beta-Si₃N₄, Mg(Si)-Si(N) associate, q = 0, point group Cs by r2SCAN meta-GGA → bond length Si-N (the shortest at the defect) 1.869 Å, net spin moment 1 μB
surface-hydroxylated (0001) α-Al₂O₃ (areal density of bridging OH = 15.3 nm⁻²), Si atom (in C4H12NSi; bonded to N and 2 C, and to O of the surface) of the adsorbed product of the step O-H* + SiMe2(NMe2)2 → O-SiMe2(NMe2)* + HNMe2, coverage = 0.73/nm2 by r2SCAN+rVV10 (remark: the product may have lower forms) → bond length Si-N 1.76 Å, bond length Si-C 1.87 Å, bond length Si-O (to the surface) 1.64 Å, height above the adsorbate-free surface's top heavy atom 1.8 Å
amorphous InGaZnO₄ bearing 6.9 OH groups per square nanometer, Si atom (in a molecule with no bond to the surface; bonded to N and 3 C) of intact adsorbed SiMe3(NMe2), coverage = 0.86/nm2 by r2SCAN+rVV10 (remark: one small patch, and a learned potential made the glass; the surface is metastable, as it has a lower form) → bond length Si-N 1.78 Å, shortest bond length Si-C 1.86 Å, longest bond length Si-C 1.88 Å, height above the adsorbate-free surface's top heavy atom 1.1 Å
bare, unpassivated (100) MgO, Si atom (bonded to N and 3 C) of intact adsorbed SiMe3(NMe2), coverage = 0.71/nm2 by r2SCAN+rVV10 → bond length Si-N 1.78 Å, shortest bond length Si-C 1.87 Å, longest bond length Si-C 1.88 Å, height above the adsorbate-free surface's top heavy atom 3.4 Å
clean Ru(0001), Si atom (in C5H16NSi2; bonded to N and 2 C, and to Ru of the surface) of reacted SiMe3(NHSiMe3) (split into C5H16NSi2 (on Ru) and CH3 (on Ru)), coverage = 0.99/nm2 by r2SCAN+rVV10 (remark: other products may be lower) → bond length Si-N 1.81 Å, shortest bond length Si-C 1.89 Å, longest bond length Si-C 1.90 Å, bond length Si-Ru (to the surface) 2.44 Å, height above the adsorbate-free surface's top heavy atom 2.3 Å
alpha-Ge, N(Ge)-Si(Ge) associate, Cs-symmetric defect with net charge 0, using measured cell parameters by r2SCAN meta-GGA → bond length Si-N (at the defect, 64-site cell, one k-point) 1.797 Å, net spin moment 1 μB
α-cristobalite SiO2(101) with 4.9 single silanols per nm², Si atom (in a molecule with no bond to the surface; bonded to N and 3 C) of intact adsorbed SiMe3(NEt2), coverage 0.61 per nm² by r2SCAN+rVV10 → bond length Si-N 1.78 Å, shortest bond length Si-C 1.86 Å, longest bond length Si-C 1.87 Å, height above the adsorbate-free surface's top heavy atom 2.2 Å
Si(100)-(2×1):H,NH₂ with one of each on every dimer and all NH₂ along the same edge of the row, surface Si atom (bonded to N and Si, and to F and Cl of the adsorbate; 0.5 Å above the adsorbate-free surface's top heavy atom) beside reacted ClF3 (split into Cl (on Si) and 3 × F (on Si)), coverage = 0.85/nm2 by r2SCAN+rVV10 (remark: other products may be lower) → bond length Si-N 1.69 Å, bond length Si-Si 2.34 Å, bond length Si-F (to the adsorbate) 1.61 Å, bond length Si-Cl (to the adsorbate) 2.06 Å